Computed values

We ran HSE06 on KTcF6 (space group P312) and found that its computed E_gap is 2.03 eV.